gaseous CuMe2, name: dimethylcopper
functional: r2SCAN-D4//ωB97X-D3(BJ)
remark: not checked against measurements
ionization energy without geometry relaxation: 8.32 eV
AIE (cation rearranges): 7.10 eV

gaseous SnMe3(OSiMe3), name: trimethyl(trimethylsiloxo)tin
functional: ωB97M-V//ωB97X-D3(BJ)
remark: not checked against measurements
ionization energy without geometry relaxation: 9.35 eV
adiabatic ionization energy (AIE): 8.63 eV